DFT results

## hydroxylated (101) face of α-cristobalite SiO$_2$ with 4.9 OH nm⁻² present as single silanols, band of the O-C stretch of CH3 bonded to O (the higher in wavenumber of 2 such; 2 modes per cell) at the reacting site after the step Hf-O-H* + Ti(OMe)4 → Hf-O-Ti(OMe)3* + MeOH (earlier: HfCl4 binds at O-H and loses Cl as HCl, then H2O replaces the grafted group's Cl with OH, releasing HCl (three times)), A$_{cell}$ = 1.6 nm²
rev-vdW-DF2 results
remark: the product may have lower forms
mean length of the stretching bonds: 1.411 Å